amorphous SiO2 surface carrying 4.1 × 10¹⁴ OH/cm², band of the Si-O stretch of OH bonded to Si (mixed with the motion of the slab's own bonds; one mode per cell) at the reacting site before the step O-H* + SiMe3(OEt) → O-SiMe3* + EtOH, 1.5 nm² surface cell
functional: rev-vdW-DF2
remark: not checked against measurements; one small patch, and a learned potential made the glass; less sure, as it couples to atoms that were held
infrared intensity (per cell, field normal to the surface): 0.8 km/mol